Computed values

amorphous InGaZnO4 of low density (4.75 g/cm³), O atom (bonded to 2 In, 1 Ga and 1 Zn at 1.85 to 2.31 Å), defect-free, quenched sample 4 by r2SCAN (remark: such values missed their lab check; a learned potential made the glass) => ¹⁷O quadrupolar coupling constant C_Q 2.47 MHz, electric-field-gradient (EFG) asymmetry η 0.85